Simulation summary

[LDA] NbHfC2 (Pmmm), Ti incorporated on the Hf sublattice, in-plane biaxial strain of +0.8%, (100) orientation (pseudocubic {110}), 1-in-8 substitution (remark: doubtful: it includes the strain energy of another functional's geometry): substitution energy E_sub = 0.48 eV
[PBE+D3(BJ)] CuAu-I Ga0.5Al0.5As, In incorporated on the Ga sublattice, 1-in-8 replacement: substitution energy E_sub = 0.34 eV
[GGA-PBEsol] orthorhombic PdSi, Al incorporated on the Si sublattice, 1-in-16 replacement: substitution energy E_sub = -0.56 eV
[rev-vdW-DF2] WMoS4 (P-6m2), In substituting for Mo, 1 in 4: substitution energy E_sub = 5.56 eV